Task: estimate the transition-state theory on r2SCAN+rVV10 result for a single Ni adatom on Ta(100) (remark: this method missed its lab check on barriers; the prefactor is assumed, and may be tenfold off).
Answer: single-path rate of place exchange between adatom and surface atom at 25 °C 2.4e-19 s⁻¹, single-path rate of place exchange between adatom and surface atom at 100 °C 4.4e-13 s⁻¹, single-path rate of place exchange between adatom and surface atom at 250 °C 6e-06 s⁻¹ and single-path rate of place exchange between adatom and surface atom at 400 °C 0.054 s⁻¹

Task: estimate the transition-state theory on PBEsol with r2SCAN+rVV10's prefactor result for a V monomer on Cu(110) (remark: the same calculation in r2SCAN+rVV10 missed its lab check on barriers; the adatom is metastable, as it's lower once it enters or rearranges the surface; the prefactor is assumed, and may be tenfold off).
Answer: single-path rate of place exchange between adatom and surface atom at 25 °C 1.2e+08 s⁻¹, single-path rate of place exchange between adatom and surface atom at 100 °C 8.5e+08 s⁻¹, single-path rate of place exchange between adatom and surface atom at 250 °C 8.2e+09 s⁻¹ and single-path rate of place exchange between adatom and surface atom at 400 °C 2.9e+10 s⁻¹

Task: estimate the transition-state theory on RPBE result for a single In adatom on Fe(100) (remark: the same calculation in r2SCAN+rVV10 missed its lab check on barriers; the prefactor is assumed, and may be tenfold off).
Answer: single-path rate of place exchange between adatom and surface atom at 25 °C 70 s⁻¹, single-path rate of place exchange between adatom and surface atom at 100 °C 9400 s⁻¹, single-path rate of place exchange between adatom and surface atom at 250 °C 2.5e+06 s⁻¹ and single-path rate of place exchange between adatom and surface atom at 400 °C 5.6e+07 s⁻¹

Task: estimate the transition-state theory on RPBE with PBEsol's prefactor result for Ge_1 on Rh(110) (remark: the same calculation in r2SCAN+rVV10 missed its lab check on barriers; the prefactor is assumed, and may be tenfold off).
Answer: single-path rate of place exchange between adatom and surface atom at 25 °C 0.46 s⁻¹, single-path rate of place exchange between adatom and surface atom at 100 °C 160 s⁻¹, single-path rate of place exchange between adatom and surface atom at 250 °C 120000 s⁻¹ and single-path rate of place exchange between adatom and surface atom at 400 °C 4.8e+06 s⁻¹

Task: estimate the transition-state theory on PBEsol result for Mo_1 on W(211) (remark: the same calculation in r2SCAN+rVV10 missed its lab check on barriers; the prefactor is assumed, and may be tenfold off).
Answer: single-path rate of place exchange between adatom and surface atom at 25 °C 7.5e-20 s⁻¹

Task: estimate the transition-state theory on RPBE with r2SCAN+rVV10's prefactor result for a single Mo adatom on Al(111) with Ta in a quarter of its top layer (remark: not checked against measurements; the added element's arrangement is assumed; the prefactor is assumed, and may be tenfold off).
Answer: single-path rate of place exchange between adatom and surface atom at 25 °C 9.1e-07 s⁻¹, single-path rate of place exchange between adatom and surface atom at 100 °C 0.0061 s⁻¹, single-path rate of place exchange between adatom and surface atom at 250 °C 140 s⁻¹ and single-path rate of place exchange between adatom and surface atom at 400 °C 37000 s⁻¹

Q: What does transition-state theory on RPBE with r2SCAN+rVV10's prefactor give for a single W adatom on Mo(110) with Mg in a quarter of its top layer (remark: not checked against measurements; the added element's arrangement is assumed; the prefactor is assumed, and may be tenfold off)?
A: The single-path rate of place exchange between adatom and surface atom at 25 °C is 2.2e-22 s⁻¹, the single-path rate of place exchange between adatom and surface atom at 100 °C is 1.9e-15 s⁻¹, the single-path rate of place exchange between adatom and surface atom at 250 °C is 1.4e-07 s⁻¹ and the single-path rate of place exchange between adatom and surface atom at 400 °C is 0.0034 s⁻¹.

Q: What does transition-state theory on PBEsol with r2SCAN+rVV10's prefactor give for a V monomer on Pt(100) (remark: the same calculation in r2SCAN+rVV10 missed its lab check on barriers; functionals disagree on its spin; the prefactor is assumed, and may be tenfold off)?
A: The single-path rate of place exchange between adatom and surface atom at 25 °C is 7.8e+08 s⁻¹, the single-path rate of place exchange between adatom and surface atom at 100 °C is 4.7e+09 s⁻¹, the single-path rate of place exchange between adatom and surface atom at 250 °C is 3.6e+10 s⁻¹ and the single-path rate of place exchange between adatom and surface atom at 400 °C is 1.1e+11 s⁻¹.

Task: estimate the transition-state theory on PBEsol result for a single W adatom on Ti(0001) (remark: the same calculation in r2SCAN+rVV10 missed its lab check on barriers; the program warned about an electronic state; functionals disagree on its spin; the prefactor is assumed, and may be tenfold off).
Answer: single-path rate of place exchange between adatom and surface atom at 25 °C 100 s⁻¹, single-path rate of place exchange between adatom and surface atom at 100 °C 11000 s⁻¹, single-path rate of place exchange between adatom and surface atom at 250 °C 2.4e+06 s⁻¹ and single-path rate of place exchange between adatom and surface atom at 400 °C 4.7e+07 s⁻¹

Q: What does transition-state theory on PBEsol with r2SCAN+rVV10's prefactor give for Fe_1 on Ir(100) (remark: the same calculation in r2SCAN+rVV10 missed its lab check on barriers; the prefactor is assumed, and may be tenfold off)?
A: The single-path rate of place exchange between adatom and surface atom at 25 °C is 2e-13 s⁻¹, the single-path rate of place exchange between adatom and surface atom at 100 °C is 2.4e-08 s⁻¹, the single-path rate of place exchange between adatom and surface atom at 250 °C is 0.016 s⁻¹ and the single-path rate of place exchange between adatom and surface atom at 400 °C is 26 s⁻¹.

Q: What does transition-state theory on r2SCAN+rVV10 with PBEsol's prefactor give for a single Ta adatom on Zr(0001) (remark: this method missed its lab check on barriers; the slab's magnetism may be an artefact; the prefactor is assumed, and may be tenfold off)?
A: The single-path rate of place exchange between adatom and surface atom at 25 °C is 0.013 s⁻¹, the single-path rate of place exchange between adatom and surface atom at 100 °C is 8.3 s⁻¹, the single-path rate of place exchange between adatom and surface atom at 250 °C is 13000 s⁻¹ and the single-path rate of place exchange between adatom and surface atom at 400 °C is 790000 s⁻¹.

Task: estimate the transition-state theory on RPBE with r2SCAN+rVV10's prefactor result for a single Ru adatom on Au(111) under 3% of biaxial tension (remark: not checked against measurements; the adatom is metastable, as it's lower once it enters or rearranges the surface; probably depends on the cell's size; the prefactor is assumed, and may be tenfold off; only a scale, as the barrier is under 3 kT).
Answer: single-path rate of place exchange between adatom and surface atom at 100 °C 1.8e+11 s⁻¹, single-path rate of place exchange between adatom and surface atom at 250 °C 3.9e+11 s⁻¹ and single-path rate of place exchange between adatom and surface atom at 400 °C 6e+11 s⁻¹

Task: estimate the transition-state theory on PBEsol with r2SCAN+rVV10's prefactor result for one Al atom adsorbed on the Ag(111) slab with an applied equibiaxial tensile strain of 1.5% (remark: not checked against measurements; the prefactor is assumed, and may be tenfold off).
Answer: single-path rate of place exchange between adatom and surface atom at 25 °C 9.2 s⁻¹, single-path rate of place exchange between adatom and surface atom at 100 °C 1900 s⁻¹, single-path rate of place exchange between adatom and surface atom at 250 °C 780000 s⁻¹ and single-path rate of place exchange between adatom and surface atom at 400 °C 2.2e+07 s⁻¹

Q: What does transition-state theory on PBEsol give for a single W adatom on Ru(0001) with Mg in a quarter of its top layer (remark: not checked against measurements; the added element's arrangement is assumed; the prefactor is assumed, and may be tenfold off)?
A: The single-path rate of place exchange between adatom and surface atom at 25 °C is 5e-38 s⁻¹, the single-path rate of place exchange between adatom and surface atom at 100 °C is 5.2e-28 s⁻¹, the single-path rate of place exchange between adatom and surface atom at 250 °C is 1.3e-16 s⁻¹ and the single-path rate of place exchange between adatom and surface atom at 400 °C is 2.9e-10 s⁻¹.